Q: What does DFT (PBEsol) give for random substitution of titanium by silicon in cubic titanium carbide (space group Fm-3m, No. 225) (2.9 per 100 lattice sites, or 6% of the Ti sites)?
A: The typical spacing from one silicon atom to the closest other silicon atom is 4.55 Å, the typical distance d(Si–Ti) to the closest Ti atom is 3.02 Å, the typical distance d(Si–C) to the closest C atom is 2.08 Å, the typical spacing from one titanium atom to the closest other titanium atom is 3.02 Å, the typical distance d(Ti–C) to the closest C atom is 2.14 Å and the typical spacing from one carbon atom to the closest other carbon atom is 3.02 Å.

Task: estimate the DFT (PBEsol) result for random substitution of tungsten by silicon in tetragonal ditungsten nitride (space group I41/amd, No. 141) (6.2 per 100 lattice sites, or 9% of the W sites) (remark: many defects may have changed form on relaxing).
Answer: typical spacing from one silicon atom to the closest other silicon atom 3.15 Å, typical distance d(Si–N) to the closest N atom 1.86 Å, typical distance d(Si–W) to the closest W atom 2.49 Å, typical spacing from one nitrogen atom to the closest other nitrogen atom 2.76 Å, typical distance d(N–W) to the closest W atom 2.09 Å and typical spacing from one tungsten atom to the closest other tungsten atom 2.72 Å

Q: What does DFT (PBEsol) give for random substitution of cobalt by silicon in hexagonal cobalt (space group P63/mmc, No. 194) (12.0 per 100 lattice sites, begun with parallel moments)?
A: The typical spacing from one silicon atom to the closest other silicon atom is 2.65 Å, the typical distance d(Si–Co) to the closest Co atom is 2.36 Å and the typical spacing from one cobalt atom to the closest other cobalt atom is 2.41 Å.

Task: estimate the DFT (PBEsol) result for a random distribution of vanadium vacancies in cubic trivanadium silicide (space group Pm-3n, No. 223) (6.2 per 100 lattice sites, or 8% of the V sites).
Answer: typical spacing from one silicon atom to the closest other silicon atom 3.92 Å, typical distance d(Si–V) to the closest V atom 2.53 Å and typical spacing from one vanadium atom to the closest other vanadium atom 2.31 Å

Q: What does DFT (PBEsol) give for randomly placed Ru atoms on Si sites in RuSi (space group Pm-3m) (6.1 per 100 lattice sites, or 12% of the Si sites)?
A: The typical spacing from one silicon atom to the closest other silicon atom is 2.86 Å, the typical distance d(Si–Ru) to the closest Ru atom is 2.44 Å and the typical spacing from one ruthenium atom to the closest other ruthenium atom is 2.68 Å.

Q: What does DFT (PBEsol) give for random substitution of titanium by silicon in cubic titanium nitride (space group Fm-3m, No. 225) (2.9 per 100 lattice sites, or 6% of the Ti sites)?
A: The typical spacing from one silicon atom to the closest other silicon atom is 4.51 Å, the typical distance d(Si–Ti) to the closest Ti atom is 2.98 Å, the typical distance d(Si–N) to the closest N atom is 1.93 Å, the typical spacing from one titanium atom to the closest other titanium atom is 2.93 Å, the typical distance d(Ti–N) to the closest N atom is 2.08 Å and the typical spacing from one nitrogen atom to the closest other nitrogen atom is 2.95 Å.

Task: estimate the DFT (PBEsol) result for disorder due to antisite defects in tetragonal pentamolybdenum trisilicide (space group I4/mcm, No. 140) (long-range order parameter 0.76, where 1 is ordered and 0 random).
Answer: typical spacing from one silicon atom to the closest other silicon atom 2.49 Å, typical distance d(Si–Mo) to the closest Mo atom 2.51 Å and typical spacing from one molybdenum atom to the closest other molybdenum atom 2.63 Å

Q: What does DFT (PBEsol) give for random substitution of titanium by silicon in hexagonal pentatitanium trisilicide (space group P63/mcm, No. 193) (6.2 per 100 lattice sites, or 10% of the Ti sites)?
A: The typical spacing from one silicon atom to the closest other silicon atom is 2.65 Å, the typical distance d(Si–Ti) to the closest Ti atom is 2.53 Å and the typical spacing from one titanium atom to the closest other titanium atom is 3.00 Å.

Q: What does DFT (PBEsol) give for a random distribution of silicon vacancies in hexagonal palladium silicide (space group P-62m, No. 189) (5.8 per 100 lattice sites, or 17% of the Si sites) (remark: many defects may have changed form on relaxing; a cell changed shape, which a film might not allow)?
A: The typical spacing from one silicon atom to the closest other silicon atom is 3.52 Å, the typical distance d(Si–Pd) to the closest Pd atom is 2.38 Å and the typical spacing from one palladium atom to the closest other palladium atom is 2.75 Å.

Q: What does DFT (PBEsol) give for random substitution of tantalum by silicon in cubic tantalum carbide (space group Fm-3m, No. 225) (2.9 per 100 lattice sites, or 6% of the Ta sites)?
A: The typical spacing from one silicon atom to the closest other silicon atom is 4.72 Å, the typical distance d(Si–Ta) to the closest Ta atom is 3.11 Å, the typical distance d(Si–C) to the closest C atom is 2.07 Å, the typical spacing from one tantalum atom to the closest other tantalum atom is 3.11 Å, the typical distance d(Ta–C) to the closest C atom is 2.20 Å and the typical spacing from one carbon atom to the closest other carbon atom is 3.12 Å.

Q: What does DFT (PBEsol) give for a random distribution of silicon vacancies in orthorhombic titanium monosilicide (space group Pnma, No. 62) (3.1 per 100 lattice sites, or 6% of the Si sites)?
A: The typical spacing from one silicon atom to the closest other silicon atom is 2.38 Å, the typical distance d(Si–Ti) to the closest Ti atom is 2.54 Å and the typical spacing from one titanium atom to the closest other titanium atom is 3.15 Å.

Q: What does DFT (PBEsol) give for a random distribution of silicon vacancies in orthorhombic platinum silicide (space group Pnma, No. 62) (12.0 per 100 lattice sites, or 24% of the Si sites) (remark: the perfect host distorts too; a cell changed shape, which a film might not allow)?
A: The typical spacing from one silicon atom to the closest other silicon atom is 2.79 Å, the typical distance d(Si–Pt) to the closest Pt atom is 2.37 Å and the typical spacing from one platinum atom to the closest other platinum atom is 2.76 Å.